Calculated properties

| crystal | symmetry | method | remark | share of the crystal's semilocal gap that the face keeps [%] |
|---|---|---|---|---|
| ordered Mg$_{0.5}$Zn$_{0.5}$BeTe$_{2}$ | I$\bar{4}$ | derived from a search for surface states (r²SCAN+rVV10) | - | 94 |
| antiperovskite Ca$_{3}$NP | Pnma | derived from a search for surface states (r²SCAN) | may differ on a face or cut of like energy | 47 |
| Mg2CdZn2S5 | Pm | derived from a search for surface states (r²SCAN) | may differ on a face or cut of like energy | 91 |
| Be$_{2}$MgN$_{2}$ | P$\bar{3}$m1 | derived from a search for surface states (r²SCAN) | - | 65 |
| AsClO$_{4}$Sr$_{2}$ | Pbcm | derived from a search for surface states (r²SCAN) | - | 98 |
| In$_{2}$MgTe$_{4}$ | I$\bar{4}$ | derived from a search for surface states (r²SCAN+rVV10) | may differ on a face or cut of like energy | 71 |
| ordered AgSn$_{0.25}$Ge$_{0.75}$PH$_{3}$I$_{3}$ | P1 | derived from a search for surface states (r²SCAN) | - | 100 |
| Al$_{2}$CdH$_{4}$P$_{4}$ | I$\bar{4}$ | derived from a search for surface states (r²SCAN) | - | 86 |
| ordered Ga$_{0.5}$Al$_{0.5}$P | P$\bar{4}$m2 | derived from a search for surface states (r²SCAN) | may differ on a face or cut of like energy | 76 |
| AgCl$_{3}$GaH$_{2}$Si$_{3}$ | P$\bar{1}$ | derived from a search for surface states (r²SCAN) | - | 100 |
| ordered Mg$_{0.5}$Cd$_{0.5}$Te | I$\bar{4}$2d | derived from a search for surface states (r²SCAN+rVV10) | may differ on a face or cut of like energy | 99 |
| inverse spinel Mg$_{2}$O$_{4}$Ti | Imma | derived from a search for surface states (r²SCAN) | may differ on a face or cut of like energy | 76 |
| AlMg$_{6}$SbTe$_{7}$Zn | Pma2 | derived from a search for surface states (r²SCAN+rVV10) | may differ on a face or cut of like energy | 98 |
| Mg2TeSe | P-4m2 | derived from a search for surface states (r²SCAN+rVV10) | may differ on a face or cut of like energy | 91 |
| BaMg3Ga2Ge2O10ClF | P21 | derived from a search for surface states (r²SCAN) | - | 93 |
| AgAlBeMgTe$_{4}$ | I$\bar{4}$ | derived from a search for surface states (r²SCAN+rVV10) | - | 77 |
| ordered ZnBe$_{2}$Se$_{0.5}$S$_{2.5}$ | Cm | derived from a search for surface states (r²SCAN+rVV10) | may differ on a face or cut of like energy | 93 |
| Ga2GeO5 | Pnnm | derived from a search for surface states (r²SCAN) | - | 55 |
| O$_{4}$SZn | Pnma | derived from a search for surface states (r²SCAN) | the crystal distorts in a learned potential | 92 |
| Be$_{2}$Ga$_{5}$P$_{5}$Se$_{2}$ | R3m | derived from a search for surface states (r²SCAN) | may differ on a face or cut of like energy | 73 |
| O$_{9}$Si$_{4}$Sr | Ama2 | derived from a search for surface states (r²SCAN) | - | 93 |
| orthorhombic MgSiN2 | Pna21 | derived from a search for surface states (r²SCAN) | may differ on a face or cut of like energy | 57 |
| Cl$_{3}$GeTl | Pna2$_{1}$ | derived from a search for surface states (r²SCAN+rVV10) | may differ on a face or cut of like energy | 97 |
| ordered In$_{0.25}$Al$_{0.75}$As | Pmn2$_{1}$ | derived from a search for surface states (r²SCAN) | may differ on a face or cut of like energy | 90 |
| AlInO$_{3}$ | Pnma | derived from a search for surface states (r²SCAN) | - | 100 |
| ZnBe2N2 | P-3m1 | derived from a search for surface states (r²SCAN) | - | 73 |
| MgZn7O8 | P3m1 | derived from a search for surface states (r²SCAN) | may differ on a face or cut of like energy | 74 |
| Al$_{2}$BeGaGeN$_{5}$ | Cmc2$_{1}$ | derived from a search for surface states (r²SCAN) | - | 100 |
| SrMgSbCl | P63mc | derived from a search for surface states (r²SCAN+rVV10) | - | 99 |
| O$_{8}$Te$_{3}$Zr | Ia$\bar{3}$ | derived from a search for surface states (r²SCAN) | may differ on a face or cut of like energy; a learned potential puts a cut that couldn't be used 0.10 J/m² lower; the crystal distorts in a learned potential | 77 |
| ZnAl2As2Te | Pca21 | derived from a search for surface states (r²SCAN) | - | 100 |
| CuGaO$_{8}$W$_{2}$ | C2/c | derived from a search for surface states (r²SCAN) | - | 100 |